First-principles data

Within PBEsol, wurtzite AlN alloyed with Ca and Hf at 16.7% and 16.7% of the cation sites, respectively ((0001) layer biaxially strained by -2%, one Al$_{32}$Ca$_8$Hf$_8$N$_{48}$ quasirandom cell, no configurational averaging) (remark: not checked against measurements) is found to have a cell parameter a of 3.237 Å and a lattice constant c of 5.243 Å. The reaction SiHCl3(g) → SiHCl2* + Cl* (dissociative adsorption) at two neighbouring top atoms (bare C and bare C) on otherwise H-covered (000$\bar{1}$) surface of 4H-SiC (slab model with a 0.98 nm² lateral cell) was studied in transition-state theory on RPBE//r2SCAN+rVV10 (remark: r2SCAN+rVV10 missed its lab check on barriers; a spin crossing wasn't calculated; its electronic state is in doubt), where its log10 of the rate in s⁻¹ per unoccupied site for gas-phase reactant at 1 Torr crossing the barrier at 1100 °C equals -2.4, its log10 of the rate in s⁻¹ per unoccupied site for gas-phase reactant at 1 Torr crossing the barrier at 1350 °C equals -1.6 and its log10 of the rate in s⁻¹ per unoccupied site for gas-phase reactant at 1 Torr crossing the barrier at 1600 °C equals -1.0. Within optB88-vdW//rev-vdW-DF2, an adlayer of Cp on Mo(111) (1.2 nm² cell) (remark: not checked against measurements; a forced packing, past saturation) is found to have a ΔE$_f$ per adsorbate at 5.0 nm^-2 vs. CH$_4$(g) and H$_2$(g), mean of 4.92 eV and a ΔE$_f$ per adsorbate at 5.8 nm^-2 vs. CH$_4$(g) and H$_2$(g), mean of 8.95 eV. Within rev-vdW-DF2, cyclo[C(CHCH$_3$)CCHCHCH]* → cyclo[C(CHCH$_3$)CCCHCH]* + H* on the Si-terminated (111) surface of NiSi$_2$ (remark: not checked against measurements) is found to have a reaction energy with each species adsorbed separately of 0.39 eV. An O atom (bonded to 2 In and 1 Ga; 2.73 Å from the defect) at an O vacancy (charge 0; the missing O was bonded to 3 In and 1 Ga; nearest metals In at 2.1 Å, In at 2.1 Å, Ga at 2.2 Å, In at 2.4 Å and In at 2.6 Å) in amorphous In-Ga-Zn-O (In:Ga:Zn = 3:1:1) was studied in HSE06 on r2SCAN geometries (remark: such values missed their lab check; a learned potential made the glass; it may ionize in a larger cell; the sign means little, as η is near 1), where its C_Q (e²qQ/h) of ¹⁷O equals 4.20 MHz. MoO2Cl2 adsorbed on a full inhibitor layer of 3-hexyne (bound by hexyne + H* → C6H11*; 2.7 per nm²) on amorphous TiO2 with 4.1 OH per nm² (1.46 nm² cell) was studied in r2SCAN+rVV10 (remark: one patch of a glass that a learned potential made), where its shortest Cl–Ti distance between the molecule and the surface (Cl in the molecule, Ti in the surface) equals 2.82 Å, its d$_{min}$(Mo_molecule–C_inhibitor) equals 2.34 Å, its elevation of the precursor's Mo above the highest non-hydrogen atom of the undisturbed layer equals -0.6 Å and its Bader net charge of the adsorbate equals -0.37 e. The reaction SiH2CH3* + H* → SiH2* + CH4(g) (elimination from an adsorbed fragment; the group's CH3 leaves with the other site's H) at the two atoms of one dimer (Si-SiH2CH3 and Si-H) on otherwise H-saturated Si(001)(2×1) (slab model with a 2.36 nm² lateral cell) was studied in transition-state theory on ωB97M-V//r2SCAN+rVV10 (remark: not checked against measurements; may be too high, as the path was followed without spin), where its log k (base 10, s⁻¹), 400 °C equals -9.8, its log k (base 10, s⁻¹), 600 °C equals -4.6, its log k (base 10, s⁻¹), 800 °C equals -1.3 and its log k (base 10, s⁻¹), 1000 °C equals 0.9. Within r2SCAN on r2SCAN+rVV10 geometries, a Cl atom (in Cl3MoO; bonded to Mo; one of 3 alike) of reacted MoOCl4 (split into Cl3MoO (on O) and Cl (on Si)) on amorphous SiO$_2$ bearing 4.1 fluorine atoms per square nanometer (coverage = 0.69/nm2) (remark: one small patch, and a learned potential made the glass; the surface is metastable, as it has a lower form; other products may be lower) is found to have an initial-state Bader charge of Cl (no core hole) of -0.43 e, a Q$_{Bader}$ of Cl (final state, incl. core-hole charge) of 0.13 e, a change in adsorbate Bader electron population from the ground state to the core-hole state (overestimates electron transfer) of 0.16 and a peak-to-peak variation of the initial-state chlorine 2p3/2 shift among like atoms of 0.09 eV.